Computed values

* amorphous SiO2 (1.4 free OH per nm²), ligand transfer O* + PCl3 → O-PCl2* + Cl*, which hands Cl to a top Si atom (originally bonded to 4 O), periodic surface cell, 1.45 nm² in area: r²SCAN+rVV10 (remark: one patch of a glass that a learned potential made; the site is in a strained three-membered ring; the surface is metastable, as it has a lower form) Cl-Si distance at the transition state (a bond that the reaction forms) 2.28 Å, P-O distance at the transition state (a bond that the reaction forms) 2.15 Å, P-Cl distance at the transition state (a bond that the reaction breaks) 2.24 Å, lower bound on the transition state's imaginary frequency 174 cm-1